First-principles data

compound	symmetry	case	functional	remark	result	experimental value
Ga4AlBi5	Cm	-	DFT (PBEsol)	-	a 7.742 angstrom; length of lattice vector b 22.43 angstrom; lattice parameter c 4.469 angstrom	-
VTiO4	Pmn2_1	-	DFT (PBE)	-	density of electronic states g(E) within roughly 0.4 eV on either side of the Fermi level 0.340 states/eV per atom; spin polarisation near the Fermi level 93.02 %; maximum local spin moment 0.788 μB	-
Cs3RbAu7Sn2	R3m	-	DFT (r2SCAN)	-	formation enthalpy -0.4 eV atom⁻¹	-
SnSiO4	Cmmm	N substituting for O (3-fold site), 1 in 16	SevenNet-0 (machine-learned potential)	-	ΔE_sub 4.5 eV	-
SnO2	-	slab cut parallel to the (100) plane, about 11 Å thick, with Se for the outermost O	DFT (r2SCAN)	-	workfunction 5.4 eV	-
3R-TaS2	-	2D form, 1 layer	r2SCAN+D3(BJ)	-	computed Eg 0.0 eV	-
Al6WTa	P4/mmm	neutral W-on-Ta antisite, 32-atom cell	vdW-DF-C09	doubtful: the cells may differ in a second way, such as a distortion that only some of them made, so their differences needn't come from the stated change	density of electronic states g(E) within roughly 0.4 eV on either side of the Fermi level 0.373 states/eV per atom	-
Al5In2AsSb3P3	Cm	-	DFT (LDA)	doubtful: it includes the strain energy of another functional's geometry	mixing energy relative to In2Al5AsSb6 and In2Al5AsP6 in the P1 structure 30.99 meV per atom	-
Rb2Mg2Br3I3	P-6m2	-	DFT (PBEsol)	-	⟨ε∞⟩ 3.361; orientationally averaged refractive index in the long-wavelength limit 1.833; optical birefringence (extraordinary minus ordinary) 0.000	-
Mo2CoNi	Pmmm	-	SevenNet-l3i5 (machine-learned potential)	-	mean atomic volume 13 Å3/atom	-
NbTaC2	R-3m	-	DFT (LDA)	-	a 3.126 angstrom; lattice parameter c 15.31 angstrom; density 11.45 g/cc; nearest-neighbor distance averaged over all atoms 2.205 angstrom; min. internuclear distance 2.200 angstrom	-
scheelite-type ZnCaF4	-	(001) slab, 5.6 Å film	DFT (LDA)	-	ionization energy 8.6 eV	-
SnSi2O6	C2	-	DFT (PBE)	-	average distance d_avg from Si to the 4 nearest atoms 1.636 angstrom; average distance d_avg from Sn to the 4 nearest atoms 1.952 angstrom	-
Al2Co	P-3m1	(11-20) slab, 4.1 Å film	DFT (PBEsol)	-	surface energy per unit area 1.8 J/m^2	-
PbGeCSi	R3m	P substituting for C, 14.3% P	DFT (PBE)	-	density of electronic states g(E) within roughly 0.4 eV on either side of the Fermi level 0.141 states/eV per atom	-
B19 IrW	Pmma	(001) slab, 4.9 Å film	DFT (r2SCAN)	-	workfunction 5.2 eV	-
TiZrS2Se2	Pm	2D form, 1 layer	DFT (r2SCAN)	doubtful	ionization energy 5.7 eV	-
GeSiC2	P-6m2	-	r2SCAN+rVV10	-	a 3.150 angstrom; lattice parameter c 7.022 angstrom	-
Al4P3As	P-4m2	neutral As vacancy, under +1.5% of biaxial strain in the (001) plane, 32-atom cell	DFT (r2SCAN)	doubtful	total spin moment per cell 1 μB	-
Cs2BrCl	Fm-3m	-	DFT (PBE)	-	me* 0.34 m₀	-
Sb2Te3	Pnma	sheet, 1 layer	PET-OMAD-S+D3(BJ) (machine-learned potential)	-	cleavage energy 0.8 J/m^2	-
SiSn	R-3m	(10-11) slab, 7.1 Å film, hydrogen-capped	DFT (PBE)	-	E_vac − E_CBM 4.0 eV	-
Ga2TeSe	P6_3mc	2D form, 4 layers	r2SCAN+D3(BJ)	-	cleavage energy 0.3 J/m^2	-
NbTaV2O8	C222	-	DFT (r2SCAN)	-	formation enthalpy -2.9 eV atom⁻¹	-
anti-CdI2-type Ti2O	-	(10-10) slab, 12.8 Å film	DFT (PBEsol)	-	density of electronic states g(E) within roughly 0.2 eV on either side of the Fermi level 1.027 states/eV per atom	-
ZrHfN2	P-6m2	(11-20) slab, 9.4 Å film	vdW-DF-cx	-	computed Eg 0.0 eV	-
GeSb2Se4	-	neutral Se vacancy defect (site 3 of 4) in a sheet, 28-atom cell	rev-vdW-DF2	-	thickness d from the bottommost to the topmost atom 10.45 angstrom; mean radial displacement of the defect's first coordination shell (positive outward) -0.154 angstrom; maximum change in position of a host atom 0.337 angstrom	-
zincblende ZnSe	F-43m	(110) slab, 7.9 Å film	DFT (LDA)	-	surface energy per unit area 0.5 J/m^2	surface energy = 0.6 J/m² ((110) face, fracture energy, fracture experiments)
VTa2C3	Immm	(010) slab, 4.4 Å film	optB88-vdW	doubtful: it includes the strain energy of another functional's geometry	surface energy per unit area 1.8 J/m^2	-
SnTiS3Se	P3m1	Bi substituting for Sn, 1 in 4	r2SCAN0	doubtful: the step to a band edge, which was taken from another method's bands, may not hold here	computed ε(lowest unoccupied) − ε(highest occupied) 0.000 eV	-
BSbO4	I4_1/amd	Mo substituting for Sb, 25% Mo	revTPSS	-	total spin moment per cell 0.989 μB; maximum local spin moment 0.801 μB	-
SmAgCu4	F-43m	Pb substituting for Ag, 1 in 4	DFT (PBEsol)	not the ground state	total spin moment per cell 23.17 μB; maximum local spin moment 5.463 μB	-